Computed values

compound	symmetry	theory	remark	ΔHf [eV per atom]	expt.
tetragonal perovskite SrZrO3	-	PBEsol	doubtful: two programs disagree under PBEsol	-3.37	SrZrO3 (Pnma): formation enthalpy = -1767.3 kJ/mol (298 K)
tetragonal YIr2B2C	I4/mmm	HSE06	doubtful: it includes the strain energy of another functional's geometry	-0.65	-
hexagonal Cu3Al	P6_3/mmc	PET-OMAD-S (machine-learned potential)	-	-0.20	Cu3Al (phase not stated): formation enthalpy = -16.8 kcal/mol (298 K)
orthorhombic TiRu2IrAl2	Cmmm	r2SCAN+SOC	-	-0.93	-